First-principles data

compound	symmetry	case	theory	remark	highest optical phonon frequency at Γ [cm-1]
β-HfMo2O8	C2/c	-1% biaxial strain in the (001) plane	DFT-PBEsol	without LO-TO splitting	1004
Rb$_{2}$AuBr	Cmcm	-	DFT-r2SCAN	without LO-TO splitting	110
V$_{2}$CPb	P6$_{3}$/mmc	-	DFT-PBEsol	without LO-TO splitting	699
NiGe	P4/nmm	-	DFT-PBEsol	without LO-TO splitting	284
AlTe	Fm$\bar{3}$m	+0.75% [001] uniaxial strain	DFT-PBEsol	without LO-TO splitting	156
CaRh$_{2}$TlSn	I4mm	pressurized to 5 GPa	DFT-r2SCAN	without LO-TO splitting	250
MgYPd$_{2}$	Fm$\bar{3}$m	-	DFT-PBEsol	without LO-TO splitting	237
Ti3RhCo2	P4/mmm	-	DFT-r2SCAN	doubtful; without LO-TO splitting	294
Ga$_{2}$Se$_{2}$S	Cm	-3% (100) biaxial strain	rVV10	without LO-TO splitting	337
KNaCa2F2Br4	Amm2	-	SevenNet-0 (machine-learned potential)	without LO-TO splitting	397
Zr$_{2}$Si	I4/mcm	-	DFT-r2SCAN	without LO-TO splitting	338
K$_{2}$AcYSe$_{4}$	P2/m	-	MACE-MPA-0 (machine-learned potential)	without LO-TO splitting	175
ZrGa2	P6/mmm	+1.5% shear strain between [0001] and [11-20]	DFT-PBEsol	without LO-TO splitting	300
Sr$_{2}$PbSnO$_{6}$	P2$_{1}$/c	-	MACE-MPA-0 (machine-learned potential)	without LO-TO splitting	633
HfRhPdSn	F$\bar{4}$3m	in the HfRhNiSn lattice	SevenNet-0 (machine-learned potential)	without LO-TO splitting	164
Ruddlesden-Popper Ba$_{2}$PbO$_{4}$	I4/mmm	-	DFT-PBEsol	without LO-TO splitting	557
Pb$_{2}$SnSTe$_{2}$	P3m1	-0.8% (0001) biaxial strain	PET-OMat-S (machine-learned potential)	without LO-TO splitting	169
Ba$_{3}$SrAg$_{4}$Se$_{6}$	Cm	(100) biaxial strain, ε$_{∥}$ = -1.5%, ε$_{⊥}$ = 0	DFT-HSE06	without LO-TO splitting	179
NiCoAl	Cmcm	-	DFT-r2SCAN	without LO-TO splitting	364
InSnSb	P3m1	-	DFT-HSE06	without LO-TO splitting	128
BaZrSi2O7	C2	on the lattice of SrZrSi2O7	DFT-PBEsol	without LO-TO splitting	989
Ti3Si	Pm-3n	-	DFT-HSE06	without LO-TO splitting	371
tetragonal Ag$_{2}$CdI$_{4}$	I$\bar{4}$2m	+1.2% (100) biaxial strain	GFN1-xTB (tight binding)	without LO-TO splitting	155
Sr$_{2}$MnO$_{3}$	Immm	+0.5% [010] uniaxial strain	DFT-PBEsol	without LO-TO splitting	522
Ta5TiN6	Imm2	-	DFT-PBEsol	without LO-TO splitting	715
MnRuRhGe	F-43m	-	DFT-HSE06	without LO-TO splitting	265
YPb$_{2}$SbO$_{6}$	C2/m	-	MACE-MPA-0 (machine-learned potential)	without LO-TO splitting	676
Hg$_{3}$In$_{3}$As$_{2}$PSe$_{3}$	Cm	(010) biaxial strain, ε$_{∥}$ = +4.5%, ε$_{⊥}$ = 0	PET-MAD-S 1.6 (machine-learned potential)	without LO-TO splitting	282
Na$_{3}$Sr$_{3}$AsSb$_{2}$	P$\bar{6}$2m	-	PET-OMat-S (machine-learned potential)	without LO-TO splitting	194
MoCu	P4/mmm	-	DFT-PBEsol	without LO-TO splitting	257
IrCuAl2	P4/mmm	-	DFT-PBEsol	without LO-TO splitting	398
TaNi	P4/nmm	-	DFT-HSE06	without LO-TO splitting	232